Compound; Case; Functional; Remark; Loss of infrared intensity per cell, expressed as that of a single line of equal height [km/mol]
SiO2(101) (α-cristobalite, 4.9 single silanols/nm²); loss peak (mostly the B-O stretch of O bonded to B and Si) in the infrared difference spectrum (after less before, reacting groups only, field normal to the surface, 20 cm-1 line width) of the step B-O-H* + Hf(NMe2)4 → B-O-Hf(NMe2)3* + HNMe2 (earlier: BCl3 binds at O-H and loses Cl as HCl, then H2O replaces the grafted group's Cl with OH, releasing HCl (twice)), 1.6 nm² cell; r2SCAN+rVV10; "not checked against measurements; the product may have lower forms"; 230
clean Ir(111); "loss peak (mostly the C-H stretch of CH3 bonded to N; the 2nd highest in wavenumber of 3 such) in the infrared difference spectrum (after less before, reacting groups only, field normal to the surface, 20 cm-1 line width) of the step NMe2* + H* → HNMe2 (earlier: HNMe2 dissociates at a bond to H), 1.0 nm² cell"; r2SCAN+rVV10; "not checked against measurements; the product may have lower forms"; 1.5
bare Mo(110); "loss peak (mostly the antisymmetric stretch of H bonded to Mo and Si; the lower in wavenumber of 2 such) in the infrared difference spectrum (after less before, reacting groups only, field normal to the surface, 20 cm-1 line width) of the step SiH2Cl* → SiH2* + Cl* (earlier: SiH2Cl2 dissociates at its bond to Cl), 1.1 nm² cell"; r2SCAN+rVV10; "not checked against measurements; the product may have lower forms"; 1.5